hexagonal Sc2MoN2O2 [P-6m2, #187], pressure: 2.5 GPa by r2SCAN (remark: doubtful) -> spin polarisation of the electronic states near the Fermi level -44.88 %
trigonal ordered Ga0.5Al0.5P [P3m1, #156] by PBEsol -> elastic constant C33 180.6 GPa, elastic constant C44 38.60 GPa, Hill-averaged Poisson ratio 0.265, hardness (Vickers, empirical estimate) 7.218 GPa, longitudinal sound speed in the polycrystalline material 6.783 km/s, v_t (polycrystal) 3.838 km/s
WMo3Te8 [Imm2], +1.2% uniaxial strain along [010] by rev-vdW-DF2 (remark: doubtful: the k-mesh, or the interpolation on it, may be too coarse) -> CBM effective mass 0.49 m_e
orthorhombic ordered Si0.125Ge0.875 [Pmm2, #25], under biaxial strain of -1% in the (100) plane by PBE (remark: doubtful: the gap is so narrow that the bands may be crossed or inverted) -> computed direct band gap 0.093 eV
rhombohedral ZnPbSSe [R3m, #160] by AM05 -> heat of formation -0.48 eV atom⁻¹
monoclinic SrMn2O4 [C2/c, #15], under uniaxial strain of +1% in the [100] direction by PBE -> average volume per atom 12.7 Å3/atom
orthorhombic MoCr2Ge6 [C222, #21] by PBE -> D_calc 8.069 g/cc, ⟨d_NN⟩ 2.591 Å, lattice parameter a 4.764 Å, unit cell dimension b 8.219 Å, lattice constant c 6.682 Å, mean distance between the germanium site and the 10 closest atoms 2.694 Å
trigonal Mg3SeTe2 [P3m1, #156] by PET-OMat-S+D3(BJ) (machine-learned potential) -> polycrystalline shear modulus in the Voigt-Reuss-Hill approximation 11.65 GPa, aggregate Young's modulus Y (VRH) 31.88 GPa, elastic constant C11 60.23 GPa, elastic constant C12 33.46 GPa, elastic constant C13 27.39 GPa, elastic constant C33 65.35 GPa
orthorhombic Al3P2As [Imm2, #44] by PET-OMAD-S+D3(BJ) (machine-learned potential) -> heat of formation -0.46 eV atom⁻¹
rhombohedral ordered Ga0.5Al0.5 [R-3m, #166], under biaxial strain of -3% in the (0001) plane by PBE+D4 (remark: doubtful: the k-mesh, or the interpolation on it, may be too coarse; without LO-TO splitting) -> ω_max(Γ) 248 cm-1
monoclinic Li2Fe3TaO8 [C2/m, #12] by PBE+U -> lattice parameter a 10.46 Å, unit cell dimension b 6.019 Å, lattice constant c 6.098 Å, β (conventional cell) 124.9 deg
L10 FeNi [P4/mmm, #123], under biaxial strain of -1% in the (001) plane by RPBE -> net magnetic moment μ 1.62 Bohr magnetons per atom [experiment: unstrained Fe0.5Ni0.5 (alloy, Fm-3m): saturation moment per atom 1.56 μB (single crystal, 300 K, disordered, volume magnetization)]